Computed values

At the r2SCAN level, potassium tetrafluoroberyllate (No. 62) shows a strongest infrared line of 833 cm-1, a strongest infrared line's intensity of 457 km/mol, a total infrared intensity of 1821 km/mol and a highest polar longitudinal frequency of 907 cm-1.
According to r2SCAN+U and HSE06, BaCuFeF7 (Cc) has a strongest infrared line of 498 cm-1, a strongest infrared line's intensity of 547 km/mol, a total infrared intensity of 2769 km/mol and a highest polar longitudinal frequency of 605 cm-1.
According to r2SCAN+rVV10 and r2SCAN, Na2Ga2GeSe6 (No. 43) has a strongest infrared line of 219 cm-1, a strongest infrared line's intensity of 283 km/mol, a total infrared intensity of 1917 km/mol and a highest polar longitudinal frequency of 304 cm-1.
According to r2SCAN+U, La2ZnNiO6 (No. 148) has a strongest infrared line of 597 cm-1, a strongest infrared line's intensity of 1905 km/mol, a total infrared intensity of 8096 km/mol and a highest polar longitudinal frequency of 656 cm-1.
According to r2SCAN+rVV10 and r2SCAN, AgAlGeTe4 (No. 82) has a strongest infrared line of 315 cm-1, a strongest infrared line's intensity of 518 km/mol, a total infrared intensity of 1172 km/mol and a highest polar longitudinal frequency of 324 cm-1.
At the r2SCAN+rVV10 and r2SCAN level, Bi3AsS6 (Cmc21) shows a strongest infrared line of 131 cm-1, a strongest infrared line's intensity of 982 km/mol, a total infrared intensity of 7621 km/mol and a highest polar longitudinal frequency of 359 cm-1.
According to r2SCAN, Na5InS4 (No. 11) has a strongest infrared line of 248 cm-1, a strongest infrared line's intensity of 381 km/mol, a total infrared intensity of 2302 km/mol and a highest polar longitudinal frequency of 342 cm-1.
At the r2SCAN+U and HSE06 level, NaLaCoWO6 (No. 4) shows a strongest infrared line of 341 cm-1, a strongest infrared line's intensity of 1006 km/mol, a total infrared intensity of 9862 km/mol and a highest polar longitudinal frequency of 896 cm-1.
At the r2SCAN level, tetragonal sodium thiophosphate (No. 114) shows a strongest infrared line of 527 cm-1, a strongest infrared line's intensity of 912 km/mol, a total infrared intensity of 2266 km/mol and a highest polar longitudinal frequency of 562 cm-1.
According to r2SCAN+U and HSE06, CuCrO2 (P63/mmc) has a strongest infrared line of 506 cm-1, a strongest infrared line's intensity of 1603 km/mol, a total infrared intensity of 2096 km/mol and a highest polar longitudinal frequency of 772 cm-1.
At the r2SCAN level, Cu2CdSiSeS3 (No. 8) shows a strongest infrared line of 469 cm-1, a strongest infrared line's intensity of 571 km/mol, a total infrared intensity of 2162 km/mol and a highest polar longitudinal frequency of 519 cm-1.
According to r2SCAN, Li2Si3O7 (Pbcm) has a strongest infrared line of 1027 cm-1, a strongest infrared line's intensity of 1124 km/mol, a total infrared intensity of 8323 km/mol and a highest polar longitudinal frequency of 1265 cm-1.
At the r2SCAN+rVV10 and r2SCAN level, BaCa3S4 (No. 194) shows a strongest infrared line of 221 cm-1, a strongest infrared line's intensity of 1968 km/mol, a total infrared intensity of 3405 km/mol and a highest polar longitudinal frequency of 337 cm-1.
According to r2SCAN+U and HSE06, cesium iron pyrophosphate (No. 14) has a strongest infrared line of 1127 cm-1, a strongest infrared line's intensity of 2230 km/mol, a total infrared intensity of 9961 km/mol and a highest polar longitudinal frequency of 1252 cm-1.
At the r2SCAN level, CaAl2O(BO3)2 (R-3c) shows a strongest infrared line of 1273 cm-1, a strongest infrared line's intensity of 4789 km/mol, a total infrared intensity of 9163 km/mol and a highest polar longitudinal frequency of 1407 cm-1.
According to r2SCAN, β-gallium oxyhydroxide has a strongest infrared line of 2801 cm-1, a strongest infrared line's intensity of 2125 km/mol, a total infrared intensity of 5019 km/mol and a highest polar longitudinal frequency of 2968 cm-1.
At the r2SCAN level, AsP2O7 (No. 1) shows a strongest infrared line of 986 cm-1, a strongest infrared line's intensity of 1537 km/mol, a total infrared intensity of 9507 km/mol and a highest polar longitudinal frequency of 1330 cm-1.
According to r2SCAN and PBEsol+U, La6MnGe2S14 (P3) has a strongest infrared line of 249 cm-1, a strongest infrared line's intensity of 2367 km/mol, a total infrared intensity of 10947 km/mol and a highest polar longitudinal frequency of 435 cm-1.
At the r2SCAN level, LiAl(CN2)2 (Pbcn) shows a strongest infrared line of 2174 cm-1, a strongest infrared line's intensity of 4389 km/mol, a total infrared intensity of 8727 km/mol and a highest polar longitudinal frequency of 2311 cm-1.
According to r2SCAN, CsNa2Cl3·2H2O (C2/c) has a strongest infrared line of 3456 cm-1, a strongest infrared line's intensity of 1663 km/mol, a total infrared intensity of 5698 km/mol and a highest polar longitudinal frequency of 3585 cm-1.
At the r2SCAN level, BiP3O9 (C2221) shows a strongest infrared line of 1250 cm-1, a strongest infrared line's intensity of 2279 km/mol, a total infrared intensity of 12239 km/mol and a highest polar longitudinal frequency of 1352 cm-1.
According to r2SCAN+rVV10 and r2SCAN, anti-CdCl2-type caesium oxide has a strongest infrared line of 172 cm-1, a strongest infrared line's intensity of 1035 km/mol, a total infrared intensity of 1287 km/mol and a highest polar longitudinal frequency of 340 cm-1.
According to r2SCAN, SrYO(BO3) (No. 62) has a strongest infrared line of 1184 cm-1, a strongest infrared line's intensity of 1230 km/mol, a total infrared intensity of 5408 km/mol and a highest polar longitudinal frequency of 1347 cm-1.
At the r2SCAN+rVV10 and r2SCAN level, Sr3As2 (Pnma) shows a strongest infrared line of 131 cm-1, a strongest infrared line's intensity of 264 km/mol, a total infrared intensity of 1275 km/mol and a highest polar longitudinal frequency of 202 cm-1.